Calculated properties

β-Si3N4 in P63/m, C on Si's site next to P on Si's site, charge +1, Cs symmetry, local vibrational mode: the 2nd highest of 5 by RPBE at r2SCAN's lattice → harmonic vibrational frequency 1216 1/cm
HfO2(-111) (monoclinic, hydroxylated, terminal OH 2.3/nm², bridging OH 2.3/nm², H2O 2.3/nm²), band of the scissor of OH2 bonded to Hf (3 modes per cell), in-plane cell area of 1.3 nm² by rev-vdW-DF2 (remark: such values missed their lab check in r2SCAN+rVV10) → harmonic vibrational frequency (intensity-weighted average) 1619 1/cm
HfZrO4 in Pc, Mg on Hf's site next to interstitial H, polar orthorhombic phase, Hf and Zr in alternate (001) planes, charge -1, C1 symmetry, local vibrational mode: the 2nd highest of 2, a bend or wag of H across its bond to O by PBEsol at r2SCAN's lattice → harmonic vibrational frequency 877 1/cm
otherwise H-covered Si(110), band of the bend of SiH bonded to Ge and two Si (2 modes per cell) at the reacting site after the step SiH4(g) → SiH3* + H* (at two bonded surface atoms (bare Ge and bare Ge)), 1.3 nm² cell by r2SCAN+rVV10 (remark: the product may have lower forms) → harmonic vibrational frequency (intensity-weighted average) 629 1/cm, harmonic wavenumber after deuteration (H → D) 472 1/cm